DFT results

Q: What does r²SCAN give for an O atom (bonded to 1 Ga and 2 Zn; 2.78 Å from the defect) at interstitial H (charge -1; as H on metal; nearest metals In at 1.7 Å, Ga at 2.9 Å, In at 2.9 Å, Ga at 3.4 Å and Ga at 3.5 Å) in amorphous InGaZnO4 of low density (5.53 g/cm³) (remark: such values missed their lab check; a learned potential made the glass; usually not the lowest form at this charge; includes a lasting rearrangement of the glass)?
A: The ¹⁷O NMR quadrupolar coupling parameter C_Q is 5.87 MHz and the EFG asymmetry parameter η is 0.18.